Calculated properties

[DFT (r2SCAN)] CaCu10In [#47]: unsigned quadrupole coupling constant (QCC) of In = 261 MHz, highest zero-field quadrupole resonance frequency of the In nuclei = 43.6 MHz